First-principles data

Compound & Symmetry & Case & Method & Remark & Total spin magnetic moment of the cell [μB] & Largest atomic spin magnetic moment [μB] \\
\hline
monoclinic sodium hydroxide & - & neutral native O interstitial, 24-atom cell & DFT (PBE) & - & 2 & 0.905 \\
sinoite (disilicon dinitride oxide) & - & Sb substituting for Si, 1 in 12 & DFT (PBEsol) & - & 0.999 & 0.215 \\
hexagonal GaAl$_2$N$_3$ & P6$_3$mc & Si substituting for Ga, 25% Si & r2SCAN+D3(BJ) & doubtful & 0.333 & 0.097 \\
trigonal ordered Ga$_{0.625}$Al$_{0.375}$Se & P3m1 & Ge substituting for Al (site 3 of 3), 1 in 9 & PBE+D3(BJ) & doubtful & 0.123 & 0.016 \\
monoclinic HfO2 & P21/c & La substituting for Hf, 1 in 8 & DFT (r2SCAN) & - & 1 & 0.501 \\
trigonal In$_4$Al$_2$PSb$_5$ & P3m1 & Te substituting for Sb (site 1 of 5), 1 in 15 & DFT (r2SCAN) & doubtful: the moment doesn't fit the electron count, so bands are partly filled on this k-mesh & 0.515 & 0.040 \\
alpha-silicon nitride & - & Ga substituting for Si (site 2 of 2), 1 in 12 & DFT (LDA) & doubtful & 0.438 & 0.065 \\
rhombohedral LaBi$_2$FeO$_6$ & R3 & neutral Bi monovacancy (3-fold site), 30-atom cell & DFT (r2SCAN) & - & 12 & 3.886 \\